Calculations on AmB2F8 (C2/m) with r²SCAN yield an energy offset ΔE to the next same-spin valence band of 0.00 eV.
With r²SCAN, we obtain for Mg2Pt4In3 (Cmce) a Fermi-level DOS projected onto Pt 5d orbitals (per eV per Pt atom) of 0.22, a Fermi-level DOS projected onto In 5s orbitals (per eV per In atom) of 0.072 and a Fermi-level DOS projected onto In 5p orbitals (per eV per In atom) of 0.33.
Calculations on Ga5Pd2Mg5 (C2/m) with r²SCAN yield an elastic stiffness constant C11 of 109 GPa, an elastic stiffness constant C12 of 44.9 GPa, an elastic stiffness constant C13 of 54.5 GPa, an elastic stiffness constant C22 of 140 GPa, an elastic stiffness constant C23 of 45.5 GPa and an elastic stiffness constant C33 of 122 GPa.
With r²SCAN, we obtain for B2 MgYb an absorptive part of the interband relative permittivity at 3 eV of 6.4 and an absorptive part of the interband relative permittivity at 5 eV of 2.0.